[r2SCAN+rVV10] H2MnO2, neutral oxygen vacancy in a sheet, periodic cell with 35 atoms (remark: not the ground state): calculated largest spacing between adjacent energy levels near the Fermi level = 0.848 eV, calculated HOMO-LUMO gap = 0.848 eV